Calculated properties

Calculations on cassiterite (SnO2) (-1.6% isotropic strain within the (001) plane) with HSE06@PBE yield a calculated direct gap Eg,dir of 2.894 eV. As measured, unstrained SnO2 (P42/mnm) has a band gap of 3.5 eV (approximate).

Calculations on WTiS3Se in P3m1 (at 4.5 GPa) with GFN1-xTB (tight binding) yield a density of electronic states g(E) within roughly 0.2 eV on either side of the Fermi level of 0.535 states/eV per atom.

Calculations on Ba2BiVO6 in Pm with HSE06 hybrid DFT yield a calculated band gap Eg of 0.00 eV.

Calculations on NbMo in Cmmm with DFT-LDA yield an enthalpy of formation of -0.08 eV atom⁻¹.

Calculations on LiPt6Cd in P4/mmm with DFT-LDA yield a density of electronic states g(E) within roughly 0.2 eV on either side of the Fermi level of 0.716 states/eV per atom.

Calculations on P4SeS5 in Cm with PBE+D3(BJ) (remark: doubtful) yield a lowest zone-center optical phonon frequency (negative if imaginary) of 42.23 1/cm.

With GGA-PBEsol, we obtain for LiAlS2 in P3m1 (+3% biaxial strain in the (0001) plane) an energy difference ΔE with respect to the unstrained lattice of 10.82 meV atom⁻¹ and a direction-averaged in-plane stress σip (positive for tension) of 2.965 GPa.

With PW91, we obtain for a sheet of ZrNBr an EA of 4.61 eV.

With MACE-MPA-0 (machine-learned potential), we obtain for SnSiGe2 in R3m (-0.8% isotropic strain within the (0001) plane) a volume of 25.0 A^3/atom.

Calculations on HfZr2SiO8 in Pm with MACE-MPA-0 (machine-learned potential) yield a volume of 11.8 A^3/atom.

Calculations on NbPtSi2 in Pmmm with GGA-PBEsol yield an enthalpy of formation of -0.56 eV atom⁻¹.

With rev-vdW-DF2, we obtain for 2H-CrSe2 (+2% isotropic strain within the (0001) plane) (remark: without LO-TO splitting) a top zone-centre optical mode of 387 1/cm.

With r2SCAN meta-GGA, we obtain for Cu2Te in C2/c (remark: doubtful: it includes the strain energy of another functional's geometry) an energy per atom referenced to the Fm-3m structure of 27.88 meV atom⁻¹.

Calculations on HfTi3Si8 in C222 (+2% biaxial strain in the (001) plane, other dimensions held) with GGA-PBEsol (remark: doubtful) yield an energy difference ΔE with respect to the unstrained lattice of 12.74 meV atom⁻¹.

Calculations on FeCo4 in I4/mmm ([100] axis strained uniaxially by -2%) with MACE-MPA-0 (machine-learned potential) yield a volume of 11.1 A^3/atom.

Calculations on Sc3GaN4 in C2/m with GGA-PBEsol yield a mean Ga-site bond distance (CN = 6) of 2.191 Å.

Calculations on PbAsO3 in Fm-3m (at 2 GPa) with HSE06@PBE yield a calculated band gap Eg of 1.18 eV.

Calculations on CsKF2 in R-3m with DFT-LDA (remark: doubtful) yield an average electron effective mass of 0.42 m0.

With GGA-PBEsol, we obtain for Cu2PF in R-3m (at 4 GPa) a volumetric strain of -3.821 %.

With GGA-PBE, we obtain for Li2TaNbO6 in P4/mmm (remark: doubtful: it includes the strain energy of another functional's geometry) an enthalpy of formation of -2.48 eV atom⁻¹.

Calculations on C5Si in P3m1 (+0.75% isotropic strain within the (0001) plane) with GGA-PBEsol yield an out-of-plane strain normal to (0001) of -0.150 %.

With r2SCAN meta-GGA, we obtain for In4Al2As5Sb in Cm a volume of 27.5 A^3/atom.

Calculations on Pb3ZnTe4 in Cmmm with r2SCAN meta-GGA yield a ρ_calc of 7.768 g/cm³, an avg. NN distance rNN of 3.078 Å, a cell length a of 9.011 Å, a cell length b of 12.65 Å, a lattice constant c of 4.491 Å and a mean Pb-site bond distance (CN = 6) of 3.235 Å.

Calculations on SnSi3 in Pmn2_1 with r2SCAN meta-GGA (remark: without LO-TO splitting) yield a top zone-centre optical mode of 487 1/cm.